Se-for-N substitution at an N dangling-bond site back-bonded to two Si, near the Si$_{2}$N$_{2}$O/Si(001) interface, d$_{int}$ = 0.4 Å (in a-Si$_{2}$N$_{2}$O, from interface #1) | TASK (remark: one site in one model; one charge is only metastable; the same calculation in HSE06 missed its lab check) | E(+1/0) − E$_{V}$, with E$_{V}$ of Si: -0.51 eV
Cl loss from adsorbed SiH$_{2}$Cl$_{2}$ to give SiH$_{2}$Cl* and Cl* on the Co/Si termination of CoSi(100) after preadsorption of 4.3 PF$_{3}$/nm², supercell area of 1.17 nm² | optB88-vdW//rev-vdW-DF2 (remark: not checked against measurements) | reaction energy with each species adsorbed separately: -0.39 eV
reaction Al(CH3CH(CH2)CH3)I2* → AlI2* + CH3CH(CH2)CH3* on Al/Cu-terminated θ-CuAl2(101) | optB88-vdW//rev-vdW-DF2 (remark: this method puts whole depositions too far uphill) | reaction energy with each species adsorbed separately: 0.34 eV
monoclinic hafnium oxide, defect pair of an oxygen vacancy defect and substitutional yttrium on the hafnium site (VO–YHf), charge-state-specific ground-state geometry | r2SCAN (remark: the supercell may bias an open shell's anisotropy; not checked against measurements) | rate of change of formation energy with (001) in-plane biaxial tensile strain at charge 0: -56 meV/% | formation energy change per unit tensile strain under [100] uniaxial stress, defect charge 0: -34 meV/%
Ga3AlP4 (space group P-43m), interstitial O, an ordered alloy, with the pure elements as reservoirs | rev-vdW-DF2 with HSE06 band edges (remark: a lower state may be missing; not checked against measurements) | midgap formation energy: -1.76 eV | preferred defect charge q with the electron chemical potential at mid-gap: 0.00 e
molybdenum (110) surface with half a monolayer of oxygen adsorbed in three-fold hollows in a (2×1) pattern, reaction MoO2Cl2 → MoO2Cl* + Cl* (dissociative adsorption), 1.12 nm² supercell | r2SCAN+rVV10 (remark: this method missed its lab check on barriers; a lower path may exist; a structure isn't fully relaxed; its electronic state is in doubt; other bonds change too; the path was followed in a higher electronic state) | activation energy relative to the initial point of the path: 0.10 eV
alpha-quartz SiO2 (space group P3221), Ga on Si's site next to N on O's site, in its lowest form at each charge | DD-r2SCAN (remark: not checked against measurements) | relaxation volume ΔV$_{rel}$ of the 0 charge state: 14.9 Å³
the aqueous oxidation of the Cd-S bond of Cd(OH)(H2O)2-SH (a cluster model of CdS) by H2O2, 3 further explicit waters, etchant at 1 mol/L, multistep oxidation | B3LYP-D4/C-PCM (remark: this method missed its lab check; the metal has fewer neighbors than in many solids, so may react far more easily than its film; the metal may hold too few waters; ωB97M-V's barriers on metals are below measured ones) | increase in Gibbs energy at 25 °C across the pair of points setting the barrier in ωB97M-V: 99.2 kJ mol⁻¹
amorphous oxide with a metal composition of In:Ga:Zn = 4:1:1, O atom (bonded to 2 In, 1 Ga and 1 Zn; 2.97 Å from the defect) at an O vacancy with one H 3.2 Å away (charge -1; as H on metal; the missing O was bonded to 2 In, 1 Ga and 1 Zn; the metals nearest to the vacant site are Ga at 1.5 Å, In at 1.9 Å, In at 2.1 Å, Ga at 3.7 Å and In at 3.8 Å) | LAK on r2SCAN geometries (remark: such values missed their lab check; a learned potential made the glass; it may ionize in a larger cell; metals trap two of the electrons, and in HSE06 such forms are almost never as stable as charge +1; includes a lasting rearrangement of the glass) | nuclear quadrupole coupling constant C_Q of ¹⁷O: -2.42 MHz
amorphous oxide with a metal composition of In:Ga:Zn = 2:1:2, Zn atom (neighbours O at 1.90, 1.97 and 1.99 Å; H at 1.84 Å; nearest metal In at 2.97 Å; 1.84 Å from the defect) at an O vacancy holding two H (charge +2; as one H on metal and a hydroxyl; the missing O was bonded to 3 In and 1 Zn; nearest metals Zn at 1.9 Å, In at 2.1 Å, In at 2.2 Å, Ga at 3.7 Å and In at 3.8 Å) | r2SCAN (remark: not checked against measurements; a learned potential made the glass; without the cell's charged background, about 0.2 eV higher per unit of positive charge; with the core hole its sign may differ) | initial-state zinc 1s core-electron binding energy minus its mean value in the film without defects: 0.98 eV | Zn 1s binding energy shift in the initial-state approximation, relative to the same atom without the defect: 0.81 eV
bare Ru(0001) surface, band of the antisymmetric C-H stretch of CH3 bonded to O (2 modes per cell) at the reacting site before the step OMe* → H2C=O* + H* (earlier: OMe is adsorbed alone), 1.0 nm² surface cell | rev-vdW-DF2 | mean bond length ⟨r⟩ of the stretching bonds: 1.102 Å
rutile SnO2 (space group P42/mnm), Zn on Sn's site next to a vacancy of O, charge +1, spin 1/2, about Cs symmetry, nucleus: Sn with 5 O at 1.95 to 2.04 Å, 3.93 Å from the atom with the most spin | PBEsol on HSE06 geometries | site spin magnetisation (Voronoi-cell integration): 0.000 electrons
dissociation of adsorbed N$_{2}$ into 2 adsorbed N atoms on Pt(111) | optB88-vdW//rev-vdW-DF2 (remark: the same calculation in rev-vdW-DF2 missed its lab check) | forward activation barrier from the adsorbed reactant: 3.22 eV | E$_{TS}$ relative to the gas-phase reactant: 2.94 eV
the reaction Al(CH2CHCH2)* → Al* + CH2CHCH2* on Al-terminated NiAl(100) | harmonic transition-state theory on RPBE//rev-vdW-DF2 (remark: the saddle has no imaginary mode on a rigid slab; the barrier may be too low, as DFT didn't follow the whole path) | log10 of the forward rate constant in s⁻¹ at 200 °C: 13.0 | log10 of the forward rate constant in s⁻¹ at 300 °C: 13.1 | log10 of the forward rate constant in s⁻¹ at 400 °C: 13.1 | log10 of the reverse rate constant in s⁻¹ at 300 °C, per site at unit coverages: 4.8
elementary step CH$_{3}$CCHC(CH$_{3}$)O* → CH$_{3}$C(O)CHCCH$_{2}$* + H* at the Al/Ru-terminated (110) surface of RuAl | RPBE//rev-vdW-DF2 (remark: not checked against measurements) | reaction energy with each species adsorbed separately: -0.27 eV
Y solute atom at a CSL interface of Cu(111) and Ru(0001), solute coverage 1 atom per 0.72 nm², 13:12 coincidence cell, 16.1° rotation, Ru strained -2.7% and -2.7% | r2SCAN (remark: not checked against measurements; an idealized interface, with no sites tried inside the Ru; the conductor would break within itself first) | solute segregation energy from a bulk Cu substitutional site to the Ru fracture surface (negative = favourable): -2.29 eV